Computed values

DFT-PBE gives a (111) thin film of aluminum (roughly 12 Å in thickness, outermost Al sites occupied by Cu) an average nearest-neighbor distance ⟨dNN⟩ of 2.604 Å, a height difference Δz between the highest and lowest atoms of 8.519 Å and a nearest-neighbour separation between a substitutional atom and the host film of 2.543 Å.
DFT-PBE gives the ordered Ta0.5Nb0.5As0.5P0.5(0 1 0) surface in Imm2 (5.1 Å slab) an average nearest-neighbor distance ⟨dNN⟩ of 2.506 Å, a film thickness (nucleus to nucleus) of 3.596 Å and a minimum distance between any two atoms of 2.448 Å.